DFT results

Within rev-vdW-DF2, monoclinic NbOBr2I [No. 5] is found to have a cell parameter a of 13.57 Å, a b of 3.871 Å, a c lattice constant of 11.78 Å, a D_calc of 4.770 g/cm3, a ⟨dNN⟩ of 2.301 Å and a conventional-cell β of 117.1 degrees.
trigonal ZrMo2O8 [No. 164] (+2% uniaxial strain along [1-100]) was studied in HSE06+D3, where its cell parameter a equals 5.945 Å, its c lattice constant equals 5.964 Å, its D_calc equals 3.791 g/cm3, its ⟨dNN⟩ equals 1.772 Å, its shortest Zr nearest-neighbour distance equals 2.075 Å and its longest Zr–neighbour distance in the first coordination sphere equals 2.086 Å. When unstrained ZrMo2O8 (phase not stated) is measured, the density is 3.9 g/cm³.
monoclinic ordered Ti5Ta0.5Nb0.5 [No. 12] (+3.6% biaxial strain in the (001) plane) was studied in r2SCAN, where its cell parameter a equals 8.462 Å, its b equals 8.483 Å, its c lattice constant equals 6.273 Å, its D_calc equals 5.896 g/cm3, its ⟨dNN⟩ equals 2.873 Å and its shortest Ta nearest-neighbour distance equals 2.889 Å.
CrTe2 [Pnnm] (-0.5% biaxial strain in the (001) plane) was studied in PBEsol (remark: not the ground state), where its cell parameter a equals 5.508 Å, its b equals 6.483 Å, its c lattice constant equals 3.864 Å, its D_calc equals 7.394 g/cm3, its ⟨dNN⟩ equals 2.615 Å and its shortest Cr nearest-neighbour distance equals 2.615 Å.